PBEsol gives the (101) face of Y12Cu5In (space group Immm) an E_surf of 1.2 J/m^2. r²SCAN gives the (10-10) face of Hf4SnN3 (space group P6_3/mmc) an E_surf of 1.8 J/m^2. r²SCAN predicts that the (131) surface of Bi2WO6 (space group Pca21) (remark: may be polar) has an E_surf of 1.1 J/m^2. r2SCAN+U gives the (210) face of double perovskite Ba2MgMoO6 an E_surf of 1.2 J/m^2. PBEsol gives the (001) face of Sc2Au (space group Pnma) an E_surf of 1.5 J/m^2. r²SCAN gives the (111) face of cobalt digermanide (CoGe2) (space group Cmce) (spin-paired calculation) an E_surf of 1.2 J/m^2. r²SCAN predicts that the (221) face of Zr4N (space group Cmce) has an E_surf of 1.9 J/m^2. r2SCAN+rVV10 gives the (010) face of Na2PtSe2 (space group Cmc2_1) an E_surf of 0.6 J/m^2. r2SCAN+rVV10 gives the (111) face of Rb2Pb2Te3 (space group C2/c) an E_surf of 0.3 J/m^2. r²SCAN gives the (01-18) face of Y2Zn2Te (space group R-3m) an E_surf of 0.9 J/m^2. r²SCAN gives the (301) face of LaMg4Al2 (space group P4_2/mnm) an E_surf of 0.9 J/m^2. r²SCAN gives the (11-20) face of YGaGe (space group P6_3/mmc) an E_surf of 0.7 J/m^2. r²SCAN predicts that the (010) face of Ag3P2O7 (space group Imma) has an E_surf of 0.5 J/m^2. r²SCAN predicts that the (021) surface of Tl7AgTi8W8O40F8 (space group Cm) has an E_surf of 0.7 J/m^2. r²SCAN gives the (210) face of Li3DyPd8Sn4 (space group Pm-3m) an E_surf of 1.1 J/m^2. r2SCAN+rVV10 gives the (102) face of bismuth copper oxyselenide (BiCuOSe) (space group P4/nmm) an E_surf of 0.7 J/m^2. r²SCAN gives the (010) face of Zn7FeTa16N32 (space group P1) an E_surf of 1.5 J/m^2. r²SCAN gives the (101) surface of Ag3SiTe4 (space group I-42m) an E_surf of 0.3 J/m^2. r²SCAN predicts that the (021) face of W3B (space group Cmcm) has an E_surf of 3.2 J/m^2. r²SCAN gives the (211) face of CsCl-type HfRu an E_surf of 2.7 J/m^2. PBEsol predicts that the (101) face of Hf2Zr2N3 (space group C2/m) has an E_surf of 1.8 J/m^2. r²SCAN predicts that the (101) surface of Sr8BiAl11O24Se2 (space group P-4) (remark: may be polar) has an E_surf of 1.1 J/m^2. r²SCAN predicts that the (11-22) surface of Rh3Sn2 (space group P-3m1) has an E_surf of 1.4 J/m^2. r²SCAN gives the (11-1) face of K3BP2 (space group C2/c) an E_surf of 0.2 J/m^2. r²SCAN predicts that the (111) surface of Cu6TiVSe8 (space group F-43m) has an E_surf of 0.5 J/m^2. r²SCAN gives the (211) face of AcGaO3 (space group Pm-3m) an E_surf of 1.4 J/m^2. r2SCAN+rVV10 predicts that the (112) face of YIrCu (space group Pnma) has an E_surf of 1.8 J/m^2. r²SCAN gives the (014) surface of BaCaO2 (space group Pnma) an E_surf of 0.9 J/m^2. r²SCAN predicts that the (1-12) face of Sc3Zr4N8 (space group P-1) has an E_surf of 1.3 J/m^2. r²SCAN gives the (120) face of zinc diarsenide (ZnAs2) (space group P2_1/c) (remark: perhaps lowered by a distortion) an E_surf of 0.6 J/m^2. r²SCAN predicts that the (10-14) face of Lu2ScNi9 (space group R3m) has an E_surf of 2.1 J/m^2. r²SCAN predicts that the (001) face of Ag2CuAsO4 (space group P1) has an E_surf of 0.5 J/m^2.